First-principles data

Within GGA-PBEsol, the (100) surface of CuBiOTe (P4/nmm) (4.0 Å film) is found to have a mean distance to the nearest neighbour of 2.259 Å, a distance between the film's outermost nuclei of 2.425 Å and a shortest distance between two atoms of 2.102 Å.